Simulation summary

At the PBE0-D3(BJ)//ωB97X-D3(BJ) level, the gas-phase dissociative electron attachment e⁻ + Sn(tBu)(NMe2)2 → Sn(NMe2)2⁻ + tBu (remark: not checked against measurements) shows a thermochemical threshold Eth(0 K) of 0.03 eV.